| crystal | symmetry | functional | result |
|---|---|---|---|
| BaScP | P4/nmm | r2SCAN+rVV10 | average Bader volume per Ba atom 43.0 Å^3; average Bader volume per Sc atom 13.1 Å^3; average Bader volume per P atom 37.6 Å^3 |
| Nb4TaBa2O9 | No. 123 | DFT (r2SCAN) | average Bader volume per Ba atom 21.8 Å^3; average Bader volume per Ta atom 9.7 Å^3; average Bader volume per Nb atom 12.5 Å^3; average Bader volume per O atom 12.3 Å^3 |
| PdCs2BrCl3 | No. 38 | r2SCAN+rVV10 | average Bader volume per Cs atom 37.3 Å^3; average Bader volume per Pd atom 24.2 Å^3; average Bader volume per Br atom 38.6 Å^3; average Bader volume per Cl atom 32.0 Å^3 |
| ordered Mg0.5Hg0.5S | No. 26 | DFT (r2SCAN) | average Bader volume per Mg atom 6.4 Å^3; average Bader volume per Hg atom 25.1 Å^3; average Bader volume per S atom 32.8 Å^3 |